First-principles data

| Formula | Case | Theory | Remark | Result |
|---|---|---|---|---|
| the reaction TiCl4* + SiI3* → TiCl3* + SiClI3* on Si/Ti-terminated Ti5Si3(0001) | - | harmonic transition-state theory on rev-vdW-DF2 | this method missed its lab check on barriers; the program warned about an electronic state; an adsorbed state has a lower form, perhaps behind a barrier; a pose with a barely broken bond is lower; close to its periodic image, so may depend on the cell's size; a much lower path may exist; the path's real top is probably higher; only an estimate, as no saddle converged | log10 of the backward rate constant in s⁻¹ (300 °C, per site at unit coverages) 1.9 |
| reaction Ru(cyclo[CH2CHCHCHCHCH])(PhEt)* → Ru(PhEt)* + cyclo[CH2CHCHCHCHCH]* on Ru(0001) | PhEt: ethylbenzene | harmonic transition-state theory on r2SCAN+rVV10//rev-vdW-DF2 | the same calculation in rev-vdW-DF2 missed its lab check on barriers; only an estimate, as no saddle converged | log10 of the backward rate constant in s⁻¹ (300 °C, per site at unit coverages) 2.9 |
| elementary step SiH3CH3* → SiH2CH3* + H* on NiSi(111) (Ni/Si termination) precovered with 1.9 cyclopentadienyl (Cp) per nm² | periodic surface cell of 1.54 square nanometres | harmonic transition-state theory on rev-vdW-DF2 | this method missed its lab check on clean surfaces' barriers | log10 of the backward rate constant in s⁻¹ (300 °C, per site at unit coverages) 0.2 |
| dissociation of adsorbed Al(CH3CH(CH2)CH3)(ethylcyclopentadienyl) into adsorbed Al(ethylcyclopentadienyl) and adsorbed CH3CH(CH2)CH3 on the Al/Ru-terminated (110) surface of RuAl | - | harmonic transition-state theory on optB88-vdW//rev-vdW-DF2 | the same calculation in rev-vdW-DF2 missed its lab check on barriers | log10 of the backward rate constant in s⁻¹ (300 °C, per site at unit coverages) 6.8 |
| H2O(a) + O(a) → 2 OH(a) step at the rhodium (100) surface | - | harmonic transition-state theory on r2SCAN+rVV10//rev-vdW-DF2 | the same calculation in rev-vdW-DF2 missed its lab check on barriers; a lower minimum than the products' lies just after the saddle; the saddle is mainly another motion than the bond's breaking | log10 of the backward rate constant in s⁻¹ (300 °C, per site at unit coverages) 9.4 |
| the reaction Hacac* → acac* + H* on Co/Si-terminated CoSi2(110) | Hacac: acetylacetone (enol), acac: acetylacetonate | harmonic transition-state theory on RPBE//rev-vdW-DF2 | - | log10 of the backward rate constant in s⁻¹ (300 °C, per site at unit coverages) 4.1; log10 of the reaction probability per collision from the gas (300 °C) -11.9 |
| reaction Mo(PhEt)2* → Mo(PhEt)* + PhEt* on Mo(111) | PhEt: ethylbenzene | harmonic transition-state theory on RPBE//rev-vdW-DF2 | - | log10 of the backward rate constant in s⁻¹ (300 °C, per site at unit coverages) -16.1; log10 of the reaction probability per collision from the gas (300 °C) -7.7 |
| CH3OH(ads) → CH2OH(ads) + H(ads) on Ir(211) at a CO precoverage of 9.1 nm⁻² | periodic surface cell of 1.09 square nanometres | harmonic transition-state theory on RPBE//rev-vdW-DF2 | the layer rearranges into a higher form than its reference, and a lower one may exist | log10 of the backward rate constant in s⁻¹ (300 °C, per site at unit coverages) 8.8 |
| reaction cyclo[CH(SiCl3)CHCHCHCH]* → cyclo[CH(SiCl2)CHCHCHCH]* + Cl* on Si-terminated HfSi(210) (axes b < c < a) | - | harmonic transition-state theory on RPBE//rev-vdW-DF2 | - | log10 of the backward rate constant in s⁻¹ (300 °C, per site at unit coverages) -10.2; log10 of the reaction probability per collision from the gas (300 °C) -15.1 |
| the reaction SiF4* → SiF3* + F* on Si-terminated tetragonal WSi2(112) precovered with 9.6 F per nm² | 1.24 nm² cell | harmonic transition-state theory on r2SCAN+rVV10//rev-vdW-DF2 | the same calculation in rev-vdW-DF2 missed its lab check on clean surfaces' barriers; the surface itself rearranges; the layer rearranges into a higher form than its reference, and a lower one may exist; an adsorbed state may be short-lived; may include a further rebuilding of the surface | log10 of the backward rate constant in s⁻¹ (300 °C, per site at unit coverages) 0.2 |
| the reaction CH4* → CH3* + H* on Al/Co-terminated CoAl(110) precovered with 6.6 Al(CH3) per nm² | 0.91 nm² cell | harmonic transition-state theory on rev-vdW-DF2 | this method missed its lab check on clean surfaces' barriers; the layer rearranges into a higher form than its reference, and a lower one may exist; the barrier may be too high, as the path starts above the reactants' lowest state | log10 of the backward rate constant in s⁻¹ (300 °C, per site at unit coverages) 7.8 |
| the reaction Mo((CH3)3CNH)((CH3)3CN)N* → Mo((CH3)3CN)N* + (CH3)3CNH* on Mo/N-terminated β-Mo2N(001) | - | harmonic transition-state theory on r2SCAN+rVV10//rev-vdW-DF2 | the same calculation in rev-vdW-DF2 missed its lab check on barriers; the program warned about an electronic state | log10 of the backward rate constant in s⁻¹ (300 °C, per site at unit coverages) 8.7 |
| cleavage of chlorine from surface-bound Ti(CH3)Cl3, with Ti(CH3)Cl2 and Cl both staying adsorbed, on Al3Ti(110) terminated by aluminum | - | harmonic transition-state theory on r2SCAN+rVV10//rev-vdW-DF2 | the same calculation in rev-vdW-DF2 missed its lab check on barriers; may include the slab's own magnetism | log10 of the backward rate constant in s⁻¹ (300 °C, per site at unit coverages) 9.9 |
| reaction Pt(CH3)2(cod)* → Pt(cyclo[CH2CH2CHCHCH2CHCHCH])(CH3)2* + H* on Pt(111) | cod: 1,5-cyclooctadiene | harmonic transition-state theory on optB88-vdW//rev-vdW-DF2 | the same calculation in rev-vdW-DF2 missed its lab check on barriers; an adsorbate's ring lies on the surface, and has nearly left its metal; it probably has a faster way to split | log10 of the backward rate constant in s⁻¹ (300 °C, per site at unit coverages) 6.0 |
| reaction SiHI3* → SiHI2* + I* on Ni-terminated δ-Ni2Si(100) (axes b < a < c) precovered with 2.9 PF3 per nm² | periodic surface cell of 1.05 square nanometres | harmonic transition-state theory on RPBE//rev-vdW-DF2 | the layer rearranges into a higher form than its reference, and a lower one may exist | log10 of the backward rate constant in s⁻¹ (300 °C, per site at unit coverages) 2.2; log10 of the reaction probability per collision from the gas (300 °C, if the layer doesn't block it) -6.0 |
| splitting of Ni(CO)4* into Ni(CO)3* + CO* on the mixed aluminum/nickel-terminated NiAl(110) surface | - | harmonic transition-state theory on r2SCAN+rVV10//rev-vdW-DF2 | the same calculation in rev-vdW-DF2 missed its lab check on barriers; no saddle was found on the path | log10 of the backward rate constant in s⁻¹ (300 °C, per site at unit coverages) 9.5; log10 of the reaction probability per collision from the gas (300 °C) 0.0 |
| MoF4* dissociation to MoF3* + F* over Si-precovered, Si-terminated Mo3Si(110) (17.7 adatoms/nm²) | periodic surface cell of 1.35 square nanometres | harmonic transition-state theory on RPBE//rev-vdW-DF2 | an adsorbed state may be short-lived; the surface itself rearranges; the search may have missed a lower arrangement of the layer; no saddle, as the path falls straight to the products | log10 of the backward rate constant in s⁻¹ (300 °C, per site at unit coverages) 0.0 |
| SiH3SiH2SiH2* → SiH3SiH2* + SiH2* on Si-terminated Mo5Si3(110) | - | harmonic transition-state theory on RPBE//rev-vdW-DF2 | - | log10 of the backward rate constant in s⁻¹ (300 °C, per site at unit coverages) 3.4 |
| reaction Ni(tmeda)Cl* + Al(C2H5)3Cl* → Ni(tmeda)(C2H5)Cl* + Al(C2H5)2Cl* on Al-terminated Ni2Al3(10-11) | tmeda: tetramethylethylenediamine | harmonic transition-state theory on optB88-vdW//rev-vdW-DF2 | the same calculation in rev-vdW-DF2 missed its lab check on barriers; a bond is so stretched that an adsorbate may be little more than its pieces; a pose with a barely broken bond is lower; the path may rise further; only an estimate, as no saddle converged | log10 of the backward rate constant in s⁻¹ (300 °C, per site at unit coverages) 8.4 |
| the reaction AlH(CH3)2* → AlH(CH3)* + CH3* on Al/Sc-terminated Al3Sc(111) precovered with 8.6 CH3 per nm² | 1.16 nm² cell | harmonic transition-state theory on RPBE//rev-vdW-DF2 | the layer rearranges into a higher form than its reference, and a lower one may exist | log10 of the backward rate constant in s⁻¹ (300 °C, per site at unit coverages) 7.5 |
| Al(CH3)3Cl* → Al(CH3)2Cl* + CH3* on W(110) | - | harmonic transition-state theory on rev-vdW-DF2 | this method missed its lab check on barriers | log10 of the backward rate constant in s⁻¹ (300 °C, per site at unit coverages) 9.7 |
| reaction SiCH3* + H* → CH4* + Si* on Si-terminated tetragonal MoSi2(112) precovered with 14.5 O per nm² | periodic surface cell of 1.24 square nanometres | harmonic transition-state theory on optB88-vdW//rev-vdW-DF2 | the same calculation in rev-vdW-DF2 missed its lab check on clean surfaces' barriers; the surface itself rearranges; the layer rearranges into a higher form than its reference, and a lower one may exist; the layer has a lower arrangement that the search missed; may include a further rebuilding of the surface | log10 of the backward rate constant in s⁻¹ (300 °C, per site at unit coverages) -4.6 |
| reaction H2* + Cl* → HCl* + H* on Si-terminated PtSi(011) (axes b < a < c) precovered with 6.3 Cl per nm² | periodic surface cell of 1.58 square nanometres | harmonic transition-state theory on r2SCAN+rVV10//rev-vdW-DF2 | the same calculation in rev-vdW-DF2 missed its lab check on clean surfaces' barriers; the surface itself rearranges | log10 of the backward rate constant in s⁻¹ (300 °C, per site at unit coverages) 5.0 |
| reaction SiH4* → SiH3* + H* on Si-terminated IrSi(011) (axes b < a < c) precovered with 2.5 CH2CHCH2 per nm² | periodic surface cell of 1.57 square nanometres | harmonic transition-state theory on RPBE//rev-vdW-DF2 | - | log10 of the backward rate constant in s⁻¹ (300 °C, per site at unit coverages) -4.2 |
| dissociation of adsorbed SiH2I2 into SiH2I* and I* on Si-terminated TiSi2(111) (C54 structure) bearing 5.9 I atoms per nm² | periodic surface cell of 1.36 square nanometres | harmonic transition-state theory on RPBE//rev-vdW-DF2 | the surface itself rearranges; the layer has a lower arrangement that the search missed | log10 of the backward rate constant in s⁻¹ (300 °C, per site at unit coverages) 1.8 |
| the reaction Al(CH3CH(CH2)CH3)(hfac)* → Al(CH3CH(CH2)CH3)* + hfac* on Al/Cu-terminated θ-CuAl2(101) | hfac: hexafluoroacetylacetonate | harmonic transition-state theory on RPBE//rev-vdW-DF2 | the surface itself rearranges; the saddle has no imaginary mode on a rigid slab | log10 of the backward rate constant in s⁻¹ (300 °C, per site at unit coverages) 11.1 |
| reaction Sc(MeCp)3* → Sc(cyclo[C(CH2)CHCHCHCH])(MeCp)2* + H* on Sc/Si-terminated ScSi(010) (axes c < a < b) | - | harmonic transition-state theory on rev-vdW-DF2 | this method missed its lab check on barriers; an adsorbate's ring lies on the surface, and has nearly left its metal | log10 of the backward rate constant in s⁻¹ (300 °C, per site at unit coverages) -3.9 |
| the reaction Hf(cyclo[CCHCHCHCH])(Cp)* → Hf(cyclo[CCHCHCHCH])* + (Cp)* on Hf/N-terminated HfN(100) | - | harmonic transition-state theory on optB88-vdW//rev-vdW-DF2 | the same calculation in rev-vdW-DF2 missed its lab check on barriers; a lower minimum than the products' lies just after the saddle; DFT didn't follow the whole path | log10 of the backward rate constant in s⁻¹ (300 °C, per site at unit coverages) 8.1 |
| SiH2I2(ads) → SiH2I(ads) + I(ads) over I-precovered (5.1 per nm²) Co/Si-terminated CoSi(100) | periodic surface cell of 1.17 square nanometres | harmonic transition-state theory on r2SCAN+rVV10//rev-vdW-DF2 | the same calculation in rev-vdW-DF2 missed its lab check on clean surfaces' barriers; the layer rearranges into a higher form than its reference, and a lower one may exist; the search may have missed a lower arrangement of the layer; only an estimate, as no saddle converged; the slab's lower magnetic state isn't used | log10 of the backward rate constant in s⁻¹ (300 °C, per site at unit coverages) 8.0 |
| the reaction Ta(CH3)3(NH2)Cl2* → Ta(CH3)3Cl2* + NH2* on N-terminated ε-TaN(10-11) | - | harmonic transition-state theory on RPBE//rev-vdW-DF2 | the barrier may be too low, as DFT didn't follow the whole path | log10 of the backward rate constant in s⁻¹ (300 °C, per site at unit coverages) -3.0 |
| dissociation of Si3H8* into SiH3SiHSiH3* and H* on the Si-terminated TiSi(210) surface (lattice parameters b < c < a) | - | harmonic transition-state theory on r2SCAN+rVV10//rev-vdW-DF2 | the same calculation in rev-vdW-DF2 missed its lab check on barriers; an adsorbate has partly split; it probably has a faster way to split | log10 of the backward rate constant in s⁻¹ (300 °C, per site at unit coverages) 4.6 |
| surface reaction AlH(CH3)2(ads) → Al(CH3)2(ads) + H(ads) on Al/Ir-terminated IrAl(110) with 15.6 Ir adatoms per nm² | periodic surface cell of 1.02 square nanometres | harmonic transition-state theory on rev-vdW-DF2 | this method missed its lab check on clean surfaces' barriers; an adsorbed state may be short-lived | log10 of the backward rate constant in s⁻¹ (300 °C, per site at unit coverages) 8.7 |